DFT results

Task: estimate the DFT (r2SCAN) result for K2NaNp2O7 (Cmc21, No. 36).
Answer: magnetization M 0.00 μB per atom

Task: estimate the r2SCAN+rVV10 result for RbHgPuS3 (Cmcm, No. 63).
Answer: modulus of the mercury nuclear quadrupole coupling e²Qq/h 244 MHz and highest nuclear quadrupole resonance frequency of mercury 123 MHz